Calculations on the (1 0 0) face of Y2MnO4(AsO4) (I-4m2) (terminated by 2 O, with Y2MnO4As beneath) with r2SCAN+U yield an offset of occupied surface levels above the VB edge of 0.23 eV and a direction-averaged surface stress (tensile positive) of 1.5 N/m.
With r2SCAN+rVV10, we obtain for the (0 1 -1) face of C18H36La2O18S6 (P-1) (terminated by H (out of CH2), with O, H (out of H2S), half a plane of H, HS (out of H2S), CH (out of CH2) and CO beneath) an offset of occupied surface levels above the VB edge of 0.10 eV and a direction-averaged surface stress (tensile positive) of 0.2 N/m.
Calculations on the (0001) surface of CaCrTeO6 (P-31c) (ending in half a plane of Ca over 3 O) with DFT-r2SCAN yield an offset of occupied surface levels above the VB edge of 0.32 eV and a direction-averaged surface stress (tensile positive) of -1.6 N/m.
With r2SCAN+rVV10, we obtain for the (0 1 1) face of zinc hexafluoroantimonate (P-1) (F-terminated, with F and F beneath) an offset of occupied surface levels above the VB edge of 0.25 eV and a direction-averaged surface stress (tensile positive) of 0.1 N/m.